Relaxed structures from a DFT study of the reaction Ti(NMe2)3* → Ti(NMe2)2* + NMe2* (further dissociation; following Ti(NMe2)4 → Ti(NMe2)3* + NMe2*; the grafted Ti is bonded to three N of the surface) on bare β-Si3N4(0001)

They can include metastable forms, forms that only their symmetry keeps from distorting, and reference structures, such as a clean host or a free molecule. Many lattices were held, and may come from another functional. Learned potentials proposed many of the starting structures, and made any amorphous part.

A slab (8 C, 42 H, 64 N, 45 Si and 1 Ti atoms), relaxed in r2SCAN+rVV10 with the first 60 atoms held:
160
Lattice="13.1581 0 0 -6.5791 11.3953 0 0 0 25" pbc="T T F"
H 10.907 0.976 6
H 6.859 1.361 6
H 1.971 1.461 6
H 4.328 4.775 6
H 0.28 5.159 6
H 8.55 5.26 6
H -2.251 8.573 6
H 6.859 8.958 6
H 1.971 9.058 6
H 4.546 1.866 6.36
H -0.657 2.727 6.36
H 9.268 3.005 6.359
H -2.033 5.664 6.36
H 5.922 6.525 6.36
H 2.69 6.803 6.359
H 4.546 9.463 6.36
H -0.657 10.323 6.36
H -3.89 10.602 6.359
N 8.772 0 7.197
Si 10.487 0.212 7.197
Si 7.731 1.378 7.197
Si 1.52 2.207 7.197
N -0.203 2.392 7.197
N 4.609 2.426 7.197
N 8.752 2.779 7.197
N 2.193 3.798 7.197
Si 3.908 4.011 7.197
Si 1.152 5.177 7.197
Si 8.099 6.006 7.197
N -1.97 6.225 7.197
N 6.376 6.19 7.197
N 2.173 6.577 7.197
N -4.386 7.597 7.197
Si -2.672 7.809 7.197
Si 7.731 8.975 7.197
Si 1.52 9.804 7.197
N -0.203 9.989 7.197
N 4.609 10.023 7.197
N -4.406 10.375 7.197
N 4.386 0 8.649
N 10.985 1.02 8.649
N 1.97 1.372 8.649
N 6.782 1.406 8.649
Si 5.059 1.591 8.649
Si -1.152 2.42 8.649
Si 9.251 3.586 8.649
N -2.193 3.798 8.649
N 4.406 4.818 8.649
N 0.203 5.205 8.649
N 8.549 5.171 8.649
Si -1.52 5.39 8.649
Si 5.427 6.218 8.649
Si 2.672 7.384 8.649
N 4.386 7.597 8.649
N -2.173 8.617 8.649
N 1.97 8.969 8.649
N 6.782 9.003 8.649
Si 5.059 9.188 8.649
Si -1.152 10.017 8.649
Si -3.908 11.183 8.649
Si 10.504 0.193 10.108
Si 7.753 1.387 10.06
Si 1.493 2.22 10.051
N -0.229 2.368 10.105
N 4.646 2.424 10.103
N 8.757 2.803 10.105
N 2.195 3.812 10.124
Si 3.927 3.982 10.065
Si 1.171 5.217 10.065
Si 8.073 6.002 10.064
N -1.928 6.218 10.112
N 6.349 6.156 10.109
N 2.17 6.619 10.112
N 8.759 7.591 10.128
Si -2.665 7.79 10.066
Si 7.735 9.004 10.12
Si 1.489 9.783 10.143
N -0.227 9.967 10.094
N 4.649 10.008 10.127
N -4.439 10.415 10.104
N 2.208 11.388 10.14
N 4.354 0.022 11.523
N 6.797 1.348 11.502
N 2.035 1.448 11.498
N 4.358 4.805 11.541
N 0.243 5.133 11.54
N 8.609 5.216 11.53
N -2.259 8.659 11.507
N 10.986 0.986 11.603
Si 5.078 1.568 11.613
Si -1.159 2.42 11.616
Si 9.249 3.583 11.63
N -2.191 3.798 11.602
Si -1.496 5.384 11.631
Si 5.423 6.184 11.623
Si 2.659 7.417 11.636
N 4.392 7.575 11.607
N 1.971 9.002 11.638
N 6.815 8.951 11.626
Si 5.098 9.122 11.564
Si -1.175 10.054 11.599
Si -3.918 11.201 11.609
Si 7.938 1.374 12.742
Si 1.389 2.362 12.737
Si 7.963 6.206 12.736
Si -2.681 7.607 12.75
Si 3.911 3.752 12.785
Si 1.413 5.21 12.759
Si 10.443 0.177 13.015
N 4.655 2.361 13.048
N -0.19 2.468 13
N 8.789 2.725 13.006
N -1.913 6.221 13.028
N 6.376 6.175 13.011
N 2.296 6.514 13.014
N 4.639 9.992 13.02
N -0.307 10.077 12.978
N -4.485 10.519 13.014
Si 7.846 9.119 13.051
Si 1.29 9.781 13.1
N -4.338 7.622 13.21
N 2.168 11.354 13.224
N 2.238 3.768 13.272
H 0.234 7.457 14.037
H -0.042 0.241 14.32
N 11.039 0.564 14.705
N 1.531 9.014 14.661
N 7.085 9.111 14.801
Ti 5.119 9.926 14.787
H 6.3 7.124 14.932
H 3.454 7.168 14.921
C 0.49 8.021 14.929
H -0.401 1.786 14.991
C 12.452 0.739 15.052
H -4.886 10.849 15.233
H -0.437 8.506 15.278
H 9.161 1.228 15.406
H 10.431 2.457 15.39
H 7.974 7.307 15.48
C 6.986 7.775 15.469
C 10.215 1.405 15.594
H 0.823 7.311 15.701
H -4.178 9.327 15.742
C -5.12 9.881 15.665
C 1.523 9.94 15.785
H 0.6 10.546 15.829
H 2.375 10.616 15.756
C 3.71 7.452 15.944
N 4.311 8.765 15.975
H 12.629 0.377 16.083
H 4.407 6.721 16.382
H 2.789 7.441 16.538
H 6.668 7.915 16.504
H 10.447 1.168 16.639
H 1.578 9.371 16.724
H -5.545 9.967 16.673
C 4.558 9.287 17.301
H 5.097 10.251 17.262
H 3.617 9.485 17.831
H 5.169 8.603 17.909

A slab (8 C, 42 H, 64 N, 45 Si and 1 Ti atoms), relaxed in r2SCAN+rVV10 with the first 60 atoms held:
160
Lattice="13.1581 0 0 -6.5791 11.3953 0 0 0 25" pbc="T T F"
H 10.907 0.976 6
H 6.859 1.361 6
H 1.971 1.461 6
H 4.328 4.775 6
H 0.28 5.159 6
H 8.55 5.26 6
H -2.251 8.573 6
H 6.859 8.958 6
H 1.971 9.058 6
H 4.546 1.866 6.36
H -0.657 2.727 6.36
H 9.269 3.005 6.359
H -2.033 5.664 6.36
H 5.922 6.525 6.36
H 2.689 6.803 6.359
H 4.546 9.463 6.36
H -0.657 10.323 6.36
H -3.89 10.602 6.359
N 8.772 0 7.197
Si 10.487 0.212 7.197
Si 7.731 1.379 7.197
Si 1.52 2.207 7.197
N -0.203 2.392 7.197
N 4.609 2.426 7.197
N 8.752 2.779 7.197
N 2.193 3.798 7.197
Si 3.908 4.011 7.197
Si 1.152 5.177 7.197
Si 8.099 6.006 7.197
N -1.97 6.225 7.197
N 6.376 6.191 7.197
N 2.173 6.577 7.197
N -4.386 7.597 7.197
Si -2.672 7.809 7.197
Si 7.731 8.975 7.197
Si 1.52 9.804 7.197
N -0.203 9.989 7.197
N 4.609 10.023 7.197
N -4.406 10.375 7.197
N 4.386 0 8.649
N 10.985 1.02 8.649
N 1.97 1.372 8.649
N 6.783 1.406 8.649
Si 5.059 1.591 8.649
Si -1.152 2.42 8.649
Si 9.251 3.586 8.649
N -2.193 3.799 8.649
N 4.406 4.818 8.649
N 0.203 5.205 8.649
N 8.549 5.171 8.649
Si -1.52 5.389 8.649
Si 5.427 6.218 8.649
Si 2.672 7.384 8.649
N 4.386 7.597 8.649
N -2.173 8.617 8.649
N 1.97 8.969 8.649
N 6.782 9.003 8.649
Si 5.059 9.188 8.649
Si -1.152 10.017 8.649
Si -3.908 11.183 8.649
Si 1.518 2.249 10.034
Si 10.47 0.198 10.097
Si 7.733 1.392 10.073
N -0.21 2.358 10.108
N 4.647 2.421 10.11
N 8.746 2.81 10.107
N 2.212 3.83 10.104
Si 3.945 3.994 10.072
Si 1.183 5.223 10.062
Si 8.077 5.987 10.071
N -1.921 6.204 10.121
N 6.351 6.157 10.112
N 2.178 6.627 10.119
N 8.773 7.572 10.1
Si -2.663 7.779 10.061
Si 7.737 8.965 10.094
Si 1.481 9.788 10.14
N -0.244 9.966 10.106
N 4.658 10.032 10.123
N -4.45 10.403 10.099
N 2.177 11.39 10.113
N 10.844 1.06 11.547
N 6.759 1.316 11.519
N 2.132 1.502 11.451
N 4.36 4.852 11.542
N 0.239 5.08 11.534
N 8.661 5.21 11.533
N -2.285 8.658 11.507
Si 5.04 1.562 11.631
Si -1.155 2.324 11.592
Si 9.26 3.547 11.646
Si -1.491 5.36 11.637
Si 5.439 6.245 11.641
Si 2.679 7.453 11.636
N 6.83 8.851 11.562
N 1.973 9.018 11.62
Si 5.133 9.229 11.62
Si -1.176 10.032 11.623
Si -3.971 11.227 11.568
N -2.268 11.385 11.61
N -2.143 3.751 11.687
N 4.409 7.654 11.668
Si 7.999 6.193 12.744
Si 7.927 1.33 12.752
Si 1.482 2.312 12.757
Si 3.867 3.815 12.776
Si 1.369 5.272 12.769
Si -2.642 7.587 12.751
N -0.097 1.905 12.942
N -4.86 10.662 12.93
Si 10.442 0.208 13.019
N 4.546 2.385 13.036
N 8.712 2.721 12.996
N -1.868 6.209 13.038
N 6.418 6.179 13.011
N 2.292 6.541 13.001
Si 7.772 9.038 13.005
N -0.326 9.996 13.014
N 4.974 10.299 12.981
Si 1.285 9.728 13.124
N 2.168 3.807 13.235
N -4.299 7.634 13.192
N 2.159 11.307 13.203
Ti 6.505 11.361 13.902
H 11.14 2.987 14.061
H 2.315 1.267 14.283
H 5.271 8.051 14.355
N 11.102 0.901 14.534
N 1.572 8.887 14.594
H 3.635 9.024 14.556
N 7.024 9.207 14.615
C 11.024 2.327 14.911
H -0.463 8.552 14.908
H 0.554 7.101 15.104
H 3.034 7.463 15.111
C 6.007 8.273 15.118
C 2.853 8.546 15.142
C 1.901 1.408 15.319
C 0.5 8.193 15.268
H -4.237 9.899 15.31
H 10.045 2.537 15.351
H 6.472 7.325 15.406
N 0.717 0.619 15.537
H 1.757 2.479 15.519
H -1.344 2.536 15.641
C -5.03 9.214 15.612
H 9.528 0 15.674
C 10.618 0.114 15.694
H -4.616 8.207 15.721
H 4.474 10.509 15.702
H 2.762 1.053 15.91
H 5.522 8.702 16.003
H 2.939 8.881 16.19
H 0.565 8.368 16.353
H 10.901 0.632 16.61
H -5.428 9.529 16.578
C 0.414 0.553 16.948
H 6.242 11.185 17.15
H 0.037 1.513 17.333
H 1.315 0.303 17.529

A slab (8 C, 42 H, 64 N, 45 Si and 1 Ti atoms), relaxed in r2SCAN+rVV10 with the first 60 atoms held:
160
Lattice="13.1581 0 0 -6.5791 11.3953 0 0 0 25" pbc="T T F"
H 10.907 0.976 6
H 6.859 1.361 6
H 1.971 1.461 6
H 4.328 4.775 6
H 0.28 5.159 6
H 8.55 5.26 6
H -2.251 8.573 6
H 6.859 8.958 6
H 1.971 9.058 6
H 4.546 1.866 6.36
H -0.657 2.727 6.36
H 9.268 3.005 6.359
H -2.033 5.664 6.36
H 5.922 6.525 6.36
H 2.69 6.803 6.359
H 4.546 9.463 6.36
H -0.657 10.323 6.36
H -3.89 10.602 6.359
N 8.772 0 7.197
Si 10.487 0.212 7.197
Si 7.731 1.378 7.197
Si 1.52 2.207 7.197
N -0.203 2.392 7.197
N 4.609 2.426 7.197
N 8.752 2.779 7.197
N 2.193 3.798 7.197
Si 3.908 4.011 7.197
Si 1.152 5.177 7.197
Si 8.099 6.006 7.197
N -1.97 6.225 7.197
N 6.376 6.19 7.197
N 2.173 6.577 7.197
N -4.386 7.597 7.197
Si -2.672 7.809 7.197
Si 7.731 8.975 7.197
Si 1.52 9.804 7.197
N -0.203 9.989 7.197
N 4.609 10.023 7.197
N -4.406 10.375 7.197
N 4.386 0 8.649
N 10.985 1.02 8.649
N 1.97 1.372 8.649
N 6.782 1.406 8.649
Si 5.059 1.591 8.649
Si -1.152 2.42 8.649
Si 9.251 3.586 8.649
N -2.193 3.798 8.649
N 4.406 4.818 8.649
N 0.203 5.205 8.649
N 8.549 5.171 8.649
Si -1.52 5.39 8.649
Si 5.427 6.218 8.649
Si 2.672 7.384 8.649
N 4.386 7.597 8.649
N -2.173 8.617 8.649
N 1.97 8.969 8.649
N 6.782 9.003 8.649
Si 5.059 9.188 8.649
Si -1.152 10.017 8.649
Si -3.908 11.183 8.649
Si 10.46 0.203 10.094
Si 7.732 1.39 10.072
Si 1.528 2.235 10.082
N -0.206 2.356 10.1
N 4.651 2.42 10.109
N 8.743 2.809 10.106
N 2.215 3.824 10.106
Si 3.942 3.994 10.071
Si 1.183 5.213 10.06
Si 8.075 5.983 10.074
N -1.923 6.203 10.123
N 6.349 6.157 10.115
N 2.174 6.625 10.116
N 8.78 7.565 10.104
Si -2.657 7.777 10.064
Si 7.743 8.952 10.087
Si 1.479 9.784 10.14
N -0.246 9.959 10.109
N 4.654 10.036 10.112
N -4.447 10.393 10.091
N 2.171 11.386 10.111
N 10.818 1.077 11.538
N 6.766 1.305 11.52
N 2.131 1.494 11.51
N 4.352 4.861 11.537
N 0.233 5.078 11.525
N 8.648 5.199 11.538
N -2.284 8.653 11.519
N 6.819 8.805 11.541
Si -3.963 11.234 11.539
Si 5.045 1.571 11.631
Si -1.161 2.332 11.562
Si 9.261 3.54 11.646
Si -1.486 5.36 11.636
Si 5.431 6.244 11.643
Si 2.663 7.443 11.639
N 1.974 9.02 11.623
Si 5.135 9.214 11.577
Si -1.17 10.031 11.629
N -2.263 11.382 11.624
N -2.146 3.753 11.687
N 4.397 7.657 11.678
Si 1.383 5.234 12.745
Si 7.935 1.316 12.752
Si 3.842 3.817 12.764
Si 7.99 6.168 12.756
Si -2.653 7.574 12.753
N -0.103 1.835 12.858
N 5.055 10.358 12.899
N -4.904 10.601 12.851
Si 10.462 0.234 13.026
Si 1.571 2.156 13
N 4.589 2.421 13.02
N 8.72 2.709 12.998
N -1.879 6.198 13.042
N 6.408 6.196 13.02
N 2.265 6.531 12.993
Si 7.74 8.98 13.002
N -0.312 10.024 13.018
Si 1.294 9.727 13.127
N 2.164 3.791 13.225
N -4.31 7.612 13.211
N 2.191 11.304 13.225
Ti 13.148 0.012 13.658
H 11.272 2.965 14.201
H 3.459 0.139 14.37
H 5.268 8.084 14.406
H 3.633 8.977 14.481
N 11.195 0.865 14.573
N 1.716 1.338 14.601
N 1.575 8.884 14.593
N 7.014 9.255 14.623
H -0.457 8.571 14.936
C 10.971 2.268 14.98
C 3.016 0.832 15.084
H 0.546 7.109 15.118
H 3.027 7.433 15.062
C 2.864 8.519 15.099
H 3.72 1.657 15.214
H 9.91 2.437 15.179
C 6.018 8.312 15.152
H -4.197 9.873 15.22
H 0.312 2.788 15.276
C 0.507 8.2 15.284
H 6.501 7.367 15.421
H 4.484 10.381 15.544
C 1.197 2.265 15.635
C -5.047 9.326 15.618
C 10.786 0.02 15.717
H 9.703 0.06 15.888
H 11.538 2.465 15.894
H 1.952 3.009 15.913
H -4.716 8.32 15.899
H 2.868 0.339 16.049
H 5.554 8.728 16.053
H 2.998 8.858 16.141
H 0.587 8.377 16.367
H 0.929 1.691 16.53
H -5.408 9.835 16.519
H 11.296 0.38 16.616

A slab (8 C, 42 H, 64 N, 45 Si and 1 Ti atoms), relaxed in r2SCAN+rVV10 with the first 60 atoms held:
160
Lattice="13.1581 0 0 -6.5791 11.3953 0 0 0 25" pbc="T T F"
H 10.907 0.976 6
H 6.859 1.361 6
H 1.971 1.461 6
H 4.328 4.775 6
H 0.28 5.159 6
H 8.55 5.26 6
H -2.251 8.573 6
H 6.859 8.958 6
H 1.971 9.058 6
H 4.546 1.866 6.36
H -0.657 2.727 6.36
H 9.268 3.005 6.359
H -2.033 5.664 6.36
H 5.922 6.525 6.36
H 2.69 6.803 6.359
H 4.546 9.463 6.36
H -0.657 10.323 6.36
H -3.89 10.602 6.359
N 8.772 0 7.197
Si 10.487 0.212 7.197
Si 7.731 1.378 7.197
Si 1.52 2.207 7.197
N -0.203 2.392 7.197
N 4.609 2.426 7.197
N 8.752 2.779 7.197
N 2.193 3.798 7.197
Si 3.908 4.011 7.197
Si 1.152 5.177 7.197
Si 8.099 6.006 7.197
N -1.97 6.225 7.197
N 6.376 6.19 7.197
N 2.173 6.577 7.197
N -4.386 7.597 7.197
Si -2.672 7.809 7.197
Si 7.731 8.975 7.197
Si 1.52 9.804 7.197
N -0.203 9.989 7.197
N 4.609 10.023 7.197
N -4.406 10.375 7.197
N 4.386 0 8.649
N 10.985 1.02 8.649
N 1.97 1.372 8.649
N 6.782 1.406 8.649
Si 5.059 1.591 8.649
Si -1.152 2.42 8.649
Si 9.251 3.586 8.649
N -2.193 3.798 8.649
N 4.406 4.818 8.649
N 0.203 5.205 8.649
N 8.549 5.171 8.649
Si -1.52 5.39 8.649
Si 5.427 6.218 8.649
Si 2.672 7.384 8.649
N 4.386 7.597 8.649
N -2.173 8.617 8.649
N 1.97 8.969 8.649
N 6.782 9.003 8.649
Si 5.059 9.188 8.649
Si -1.152 10.017 8.649
Si -3.908 11.183 8.649
Si 10.464 0.205 10.089
Si 7.727 1.388 10.07
Si 1.535 2.227 10.083
N -0.198 2.363 10.092
N 4.638 2.41 10.112
N 8.738 2.805 10.1
N 2.217 3.818 10.112
Si 3.943 3.993 10.07
Si 1.186 5.208 10.057
Si 8.076 5.99 10.065
N -1.922 6.21 10.119
N 6.353 6.166 10.106
N 2.178 6.621 10.112
N 8.78 7.57 10.099
Si -2.659 7.783 10.067
Si 7.734 8.951 10.105
Si 1.48 9.79 10.136
N -0.247 9.963 10.118
N 4.665 10.043 10.118
N -4.454 10.395 10.107
N 2.174 11.391 10.108
N 10.83 1.106 11.514
N 6.746 1.3 11.514
N 2.127 1.476 11.517
Si -1.16 2.368 11.54
N 4.359 4.874 11.523
N 0.233 5.075 11.517
N 8.649 5.192 11.515
N -2.278 8.646 11.529
Si 5.021 1.557 11.636
Si 9.256 3.543 11.629
Si -1.485 5.37 11.63
Si 5.436 6.262 11.629
Si 2.675 7.451 11.625
N 6.823 8.8 11.567
N 2.004 9.031 11.603
Si 5.147 9.236 11.6
Si -3.993 11.202 11.582
N -2.155 3.77 11.667
N 4.404 7.672 11.676
Si -1.153 10.012 11.66
N -2.277 11.356 11.681
Si 7.919 1.329 12.737
Si 1.379 5.259 12.736
Si 7.99 6.148 12.734
Si 3.859 3.846 12.761
Si -2.652 7.558 12.754
N -0.088 1.933 12.852
N 5.062 10.414 12.916
N -4.996 10.583 12.909
Si 10.448 0.292 13.002
Si 1.608 2.206 12.984
N 4.565 2.427 13.017
N 8.704 2.722 12.982
N -1.859 6.193 13.047
N 6.407 6.18 13.001
N 2.255 6.556 12.979
N -0.265 9.963 13.037
Si 7.701 8.924 13.091
Si 1.36 9.721 13.12
N 2.182 3.832 13.217
N -4.307 7.577 13.178
N 2.189 11.326 13.183
Ti -0.04 0.158 13.621
H -1.736 3.092 14.126
H 3.443 0.116 14.263
H 3.897 8.858 14.362
N 11.102 1.015 14.533
N 1.76 1.387 14.564
N 1.796 8.909 14.577
N 7.079 8.865 14.724
C 11.001 2.447 14.891
H 3.178 7.366 14.949
C 3.009 0.754 15.03
H 9.955 2.73 15.02
C 3.103 8.459 15
H -0.221 8.643 15.063
H 7.363 6.833 15.239
H 0.77 7.17 15.217
H 5.677 7.332 15.247
H 3.748 1.516 15.285
H 0.403 2.847 15.305
H -5.538 10.819 15.271
C 0.758 8.266 15.357
H 5.825 10.464 15.403
C 6.695 7.662 15.465
C 6.854 10.054 15.493
H 3.833 10.619 15.477
C 1.275 2.283 15.635
C 10.468 0.292 15.664
H 9.446 0.651 15.823
H 11.535 2.602 15.835
H 2.797 0.153 15.924
H 2.053 2.991 15.94
H 3.3 8.762 16.044
H 0.913 8.467 16.428
H 0.993 1.681 16.509
H 6.786 7.871 16.537
H 11.048 0.473 16.576
H 6.977 9.876 16.566

A slab (8 C, 42 H, 64 N, 45 Si and 1 Ti atoms), relaxed in r2SCAN+rVV10 with the first 60 atoms held:
160
Lattice="13.1581 0 0 -6.5791 11.3953 0 0 0 25" pbc="T T F"
H 10.907 0.976 6
H 6.859 1.361 6
H 1.971 1.461 6
H 4.328 4.775 6
H 0.28 5.159 6
H 8.55 5.26 6
H -2.251 8.573 6
H 6.859 8.958 6
H 1.971 9.058 6
H 4.546 1.866 6.36
H -0.657 2.727 6.36
H 9.269 3.005 6.359
H -2.033 5.664 6.36
H 5.922 6.525 6.36
H 2.689 6.803 6.359
H 4.546 9.463 6.36
H -0.657 10.323 6.36
H -3.89 10.602 6.359
N 8.772 0 7.197
Si 10.487 0.212 7.197
Si 7.731 1.379 7.197
Si 1.52 2.207 7.197
N -0.203 2.392 7.197
N 4.609 2.426 7.197
N 8.752 2.779 7.197
N 2.193 3.798 7.197
Si 3.908 4.011 7.197
Si 1.152 5.177 7.197
Si 8.099 6.006 7.197
N -1.97 6.225 7.197
N 6.376 6.191 7.197
N 2.173 6.577 7.197
N -4.386 7.597 7.197
Si -2.672 7.809 7.197
Si 7.731 8.975 7.197
Si 1.52 9.804 7.197
N -0.203 9.989 7.197
N 4.609 10.023 7.197
N -4.406 10.375 7.197
N 4.386 0 8.649
N 10.985 1.02 8.649
N 1.97 1.372 8.649
N 6.783 1.406 8.649
Si 5.059 1.591 8.649
Si -1.152 2.42 8.649
Si 9.251 3.586 8.649
N -2.193 3.799 8.649
N 4.406 4.818 8.649
N 0.203 5.205 8.649
N 8.549 5.171 8.649
Si -1.52 5.389 8.649
Si 5.427 6.218 8.649
Si 2.672 7.384 8.649
N 4.386 7.597 8.649
N -2.173 8.617 8.649
N 1.97 8.969 8.649
N 6.782 9.003 8.649
Si 5.059 9.188 8.649
Si -1.152 10.017 8.649
Si -3.908 11.183 8.649
Si 1.52 2.252 10.021
Si 7.823 8.913 10.006
Si 7.716 1.424 10.07
N -0.204 2.38 10.096
N 4.577 2.431 10.074
N 8.755 2.801 10.09
N 2.171 3.843 10.138
Si 3.903 4.011 10.063
Si 1.124 5.227 10.093
Si 8.095 5.961 10.101
N 6.362 6.135 10.106
N -1.909 6.193 10.131
N 2.159 6.605 10.1
N -4.303 7.535 10.117
Si 1.491 9.786 10.136
N -0.23 9.988 10.1
N -4.411 10.379 10.086
N 8.755 0.017 10.209
Si 10.498 0.199 10.152
Si -2.582 7.795 10.158
N 4.639 10.021 10.158
N 6.835 8.743 11.326
N 6.664 1.411 11.419
N 2.136 1.485 11.42
N 4.34 4.845 11.523
N 11.024 0.988 11.627
Si 4.964 1.609 11.587
Si -1.102 2.384 11.589
Si 9.201 3.48 11.645
N 0.156 5.092 11.582
N 8.547 5.13 11.605
Si 5.441 6.209 11.639
Si 2.686 7.387 11.602
N 4.395 7.613 11.622
N -2.157 8.684 11.639
N 1.948 8.939 11.586
Si 5.204 9.123 11.58
Si -1.137 10.111 11.612
Si -3.989 11.202 11.576
N 4.301 0.005 11.652
N 10.952 3.721 11.729
Si -1.623 5.395 11.696
Si 7.6 0.702 12.652
Si 1.531 2.349 12.706
N 8.758 2.225 12.807
Si 3.871 3.857 12.802
Si 1.319 5.25 12.795
Si 7.93 6.266 12.777
Si 7.494 9.145 12.837
N 0.062 10.528 12.83
N -4.937 10.685 12.898
N -0.055 2.058 12.954
N 4.493 2.392 13.022
N 6.339 6.135 13.047
N -2.176 6.243 13
N 2.298 6.488 12.967
Si 10.016 1.064 13.05
Si -2.707 7.813 13.092
Si 1.553 9.682 13.117
N 8.61 7.781 13.181
N 5.689 9.81 13.177
N 2.383 11.179 13.234
N 2.179 3.811 13.281
Ti 12.947 0.061 13.73
H -2.381 10.643 14.044
H -1.776 3.279 14.218
H 3.905 8.91 14.441
N 11.028 1.177 14.502
N 1.791 8.794 14.542
N -2.256 8.593 14.559
H -0.227 8.333 14.836
C -2.466 9.983 14.905
C 11.209 2.561 15.015
H 3.27 7.372 15.006
C 3.113 8.456 15.042
H 0.895 6.997 15.186
C 0.753 8.091 15.249
H -3.461 10.143 15.35
H 3.886 10.723 15.381
H 1.225 1.7 15.456
H -2.201 6.706 15.485
N -6.264 11.19 15.513
C 10.484 0.383 15.63
H 10.303 2.861 15.554
H -1.709 10.297 15.64
H -1.103 2.586 15.707
C -2.432 7.745 15.731
H 6.139 9.267 15.847
H 9.467 0.702 15.887
C 1.139 0.823 16.111
H -3.463 7.794 16.122
H 3.219 8.791 16.085
H 2.156 0.459 16.316
H 0.773 8.36 16.316
C 6.762 10.014 16.343
H 11.134 0.535 16.495
H -1.757 8.073 16.533
H -5.411 9.568 16.554
H 0.705 1.182 17.057
H 6.3 10.265 17.31

A slab (8 C, 42 H, 64 N, 45 Si and 1 Ti atoms), relaxed in r2SCAN+rVV10 with the first 60 atoms held:
160
Lattice="13.1581 0 0 -6.5791 11.3953 0 0 0 25" pbc="T T F"
H 10.907 0.976 6
H 6.859 1.361 6
H 1.971 1.461 6
H 4.328 4.775 6
H 0.28 5.159 6
H 8.55 5.26 6
H -2.251 8.573 6
H 6.859 8.958 6
H 1.971 9.058 6
H 4.546 1.866 6.36
H -0.657 2.727 6.36
H 9.269 3.005 6.359
H -2.033 5.664 6.36
H 5.922 6.525 6.36
H 2.689 6.803 6.359
H 4.546 9.463 6.36
H -0.657 10.323 6.36
H -3.89 10.602 6.359
N 8.772 0 7.197
Si 10.487 0.212 7.197
Si 7.731 1.379 7.197
Si 1.52 2.207 7.197
N -0.203 2.392 7.197
N 4.609 2.426 7.197
N 8.752 2.779 7.197
N 2.193 3.798 7.197
Si 3.908 4.011 7.197
Si 1.152 5.177 7.197
Si 8.099 6.006 7.197
N -1.97 6.225 7.197
N 6.376 6.191 7.197
N 2.173 6.577 7.197
N -4.386 7.597 7.197
Si -2.672 7.809 7.197
Si 7.731 8.975 7.197
Si 1.52 9.804 7.197
N -0.203 9.989 7.197
N 4.609 10.023 7.197
N -4.406 10.375 7.197
N 4.386 0 8.649
N 10.985 1.02 8.649
N 1.97 1.372 8.649
N 6.783 1.406 8.649
Si 5.059 1.591 8.649
Si -1.152 2.42 8.649
Si 9.251 3.586 8.649
N -2.193 3.799 8.649
N 4.406 4.818 8.649
N 0.203 5.205 8.649
N 8.549 5.171 8.649
Si -1.52 5.389 8.649
Si 5.427 6.218 8.649
Si 2.672 7.384 8.649
N 4.386 7.597 8.649
N -2.173 8.617 8.649
N 1.97 8.969 8.649
N 6.782 9.003 8.649
Si 5.059 9.188 8.649
Si -1.152 10.017 8.649
Si -3.908 11.183 8.649
Si 1.52 2.252 10.022
Si 7.824 8.913 10.006
Si 7.716 1.424 10.07
N -0.204 2.379 10.097
N 4.577 2.431 10.074
N 8.754 2.802 10.091
N 2.171 3.842 10.136
Si 3.903 4.011 10.063
Si 1.124 5.226 10.093
Si 8.095 5.961 10.101
N 6.362 6.135 10.106
N -1.909 6.193 10.131
N 2.159 6.604 10.1
N -4.303 7.535 10.117
Si 1.491 9.787 10.135
N -0.23 9.988 10.101
N -4.411 10.379 10.087
N 8.754 0.018 10.21
Si 10.497 0.199 10.152
Si -2.582 7.795 10.158
N 4.64 10.021 10.158
N 6.836 8.743 11.326
N 6.664 1.412 11.42
N 2.136 1.485 11.421
N 4.34 4.846 11.523
N 11.024 0.988 11.627
Si 4.964 1.609 11.587
Si -1.102 2.382 11.59
Si 9.202 3.48 11.646
N 0.157 5.092 11.581
N 8.548 5.13 11.606
Si 5.441 6.21 11.639
Si 2.687 7.387 11.6
N 4.396 7.613 11.621
N -2.157 8.683 11.64
N 1.949 8.94 11.585
Si 5.204 9.124 11.579
Si -1.138 10.11 11.614
Si -3.989 11.202 11.576
N 4.301 0.005 11.654
N 10.952 3.719 11.729
Si -1.622 5.393 11.694
Si 7.6 0.702 12.652
Si 1.531 2.349 12.707
N 8.759 2.226 12.809
Si 3.87 3.858 12.801
Si 1.316 5.253 12.797
Si 7.929 6.265 12.777
Si 7.495 9.144 12.837
N 0.06 10.528 12.833
N -4.937 10.685 12.898
Si 10.017 1.063 13.05
N -0.055 2.056 12.955
N 4.493 2.393 13.022
N 6.338 6.134 13.047
N -2.173 6.241 12.998
N 2.296 6.489 12.965
Si -2.707 7.808 13.092
Si 1.552 9.682 13.114
N 8.61 7.779 13.18
N 5.69 9.808 13.178
N 2.382 11.179 13.231
N 2.178 3.813 13.28
Ti 12.949 0.056 13.733
H -2.393 10.634 14.064
H -1.762 3.266 14.236
H 3.907 8.882 14.422
N 11.03 1.166 14.504
N 1.791 8.795 14.54
N -2.26 8.581 14.563
H -0.232 8.393 14.867
C -2.49 9.966 14.918
C 11.21 2.546 15.028
H 3.256 7.355 14.997
C 3.113 8.441 15.03
H 0.848 7.013 15.163
C 0.747 8.111 15.254
H -3.495 10.113 15.344
H 3.894 10.704 15.37
H 1.251 1.67 15.463
H -2.179 6.69 15.476
N -6.268 11.175 15.517
C 10.485 0.362 15.625
H 10.3 2.847 15.56
H -1.108 2.562 15.729
C -2.428 7.723 15.729
H -1.751 10.279 15.671
H 6.107 9.262 15.843
H 9.465 0.674 15.879
C 1.14 0.8 16.124
H -3.461 7.753 16.116
H 3.23 8.778 16.072
H 2.147 0.422 16.349
H 0.799 8.355 16.326
C 6.737 9.999 16.344
H 11.13 0.512 16.494
H -1.762 8.057 16.536
H -5.444 9.539 16.56
H 0.694 1.172 17.06
H 6.273 10.254 17.309
